Simulation summary

r2SCAN shifted to the HSE06 gap gives orthorhombic NaAgZnCl₄ (sodium silver zinc chloride) in Imma a refractive index at long wavelengths of 1.77, an electronic permittivity of 3.14, a refractive index at 589 nm of 1.80, a birefringence at long wavelengths of 0.021, a birefringence at 589 nm of 0.026 and a Abbe number of 36.
r2SCAN predicts that tetragonal Sr₂AgSn₅ intermetallic in I4mm has a states at the Fermi level per eV per atom of its element (Sr 4d) of 0.50, a states at the Fermi level per eV per atom of its element (Ag 4d) of 0.065, a states at the Fermi level per eV per atom of its element (Sn 5s) of 0.069 and a states at the Fermi level per eV per atom of its element (Sn 5p) of 0.45.